Simulation summary

Task: estimate the HSE result for W3TeS5 [C2/m].
Answer: calculated minimum vertical gap between the valence and conduction bands 1.60 eV

Task: estimate the HSE result for monoclinic barium aluminum arsenide BaAl2As2 [P2_1/c].
Answer: calculated minimum vertical gap between the valence and conduction bands 1.68 eV and calculated band-gap energy (incl. SOC) 1.51 eV

Task: estimate the HSE result for rhombohedral B2BiInO6 [R-3].
Answer: calculated minimum vertical gap between the valence and conduction bands 5.43 eV, calculated band-gap energy (incl. SOC) 4.34 eV, mass density 6.27 g/cc and E_hull (compound itself excluded from the hull) 11 meV per atom

Task: estimate the HSE result for orthorhombic barium palladium selenide BaPdSe2 [Cmcm].
Answer: calculated minimum vertical gap between the valence and conduction bands 1.16 eV and calculated band-gap energy (incl. SOC) 1.11 eV

Q: What does HSE give for thortveitite-type scandium disilicate?
A: The calculated minimum vertical gap between the valence and conduction bands is 6.57 eV, the mass density is 3.39 g/cc and the E_hull (compound itself excluded from the hull) is -26 meV per atom.
Measurements on Sc2Si2O7 (C2/m) find a density of 3.3 g/cm³ (thortveitite).

Q: What does HSE give for orthorhombic Cd2GeN4Sn [Pmn2_1]?
A: The calculated minimum vertical gap between the valence and conduction bands is 0.96 eV and the calculated band-gap energy (incl. SOC) is 0.96 eV.

Task: estimate the HSE result for rhombohedral yttrium tungsten nitride YWN3 [R3c].
Answer: calculated minimum vertical gap between the valence and conduction bands 2.58 eV

Task: estimate the r²SCANh result for K6Cu3MnTa2Se4S8 [Fddd].
Answer: calculated minimum vertical gap between the valence and conduction bands 1.25 eV, calculated band-gap energy (incl. SOC) 1.20 eV, mass density 3.64 g/cc and E_hull (compound itself excluded from the hull) 46 meV per atom